Computed values

When a Zn atom (neighbours O at 1.87, 1.90 and 1.95 Å; nearest metal Ga at 3.21 Å) in underdense amorphous InGaZnO₄ of density 4.75 g/cm³ (no defects, quench #4) is calculated with LAK ΔSCF on r²SCAN geometries (remark: not checked against measurements; a learned potential made the glass), the core-level Zn 2p binding-energy shift (relative to its element's mean in the defect-free film) is 0.43 eV.